Simulation summary

Q: What does Boltzmann equation in the hybrid HSE06 give for cubic GaGd3O in No. 221 (remark: without scattering by electrons or spins, k-mesh untested; metallic, and in good metals electrons carry most of the heat; the lattice part leaves out scattering by electrons, so may be too high)?
A: The ratio of the best direction's lattice thermal conductivity to the worst's at 300 K by the Boltzmann equation in HSE06 is 1.00, the lattice thermal conductivity in its worst direction at 300 K by the Boltzmann equation in HSE06 is 4.44 W/(m K) and the mean lattice thermal conductivity in HSE06 at 300 K is 4.44 W/(m K).